trigonal LuScO3 (lutetium scandium oxide) in #156 was studied in DFT (PBEsol), where its electron band mass equals 0.98 mₑ. monoclinic Y2ScInN4 in #10 was studied in r2SCAN meta-GGA, where its electron band mass equals 0.32 mₑ. hexagonal B2NP in #187 (pressure: 6 GPa) was studied in rev-vdW-DF2, where its electron band mass equals 0.09 mₑ. Within DFT (PBEsol), Na2GeO3 in Cmc21 (at 10 GPa) is found to have an electron band mass of 0.42 mₑ. Within DFT (PBEsol), trigonal NaAgCl2 in #164 ((0001) biaxial strain, ε = -2.25%) is found to have an electron band mass of 0.39 mₑ. Within DFT (PBEsol), zincblende aluminum monophosphide ([110], [001] shear strain component = +2.25%) (remark: doubtful) is found to have an electron band mass of 0.32 mₑ. Ba2TiSnO6 in P4/mmm (+2.4% uniaxial strain along [001], other dimensions held) was studied in DFT (PBE), where its electron band mass equals 0.38 mₑ. hexagonal Ca5As3H in #193 (under biaxial strain of +2% in the (0001) plane, other dimensions fixed) was studied in DFT (PBE) (remark: doubtful), where its electron band mass equals 0.41 mₑ. Within LAK, monoclinic ScAlO3 (scandium orthoaluminate) in #8 (uniaxial strain ε = -1.6% along [100]) (remark: doubtful) is found to have an electron band mass of 1.68 mₑ. trigonal Mg6S5Se in #156 ((10-10) biaxial strain, ε = +2%) was studied in DFT-LDA, where its electron band mass equals 0.22 mₑ. Al2O3 in Pna21 (+2% biaxial strain in the (001) plane) was studied in r²SCAN+D3(BJ)-ATM, where its electron band mass equals 0.38 mₑ. monoclinic MnCl2 (manganese dichloride) in #12 was studied in rev-vdW-DF2 (remark: doubtful), where its electron band mass equals 2.26 mₑ.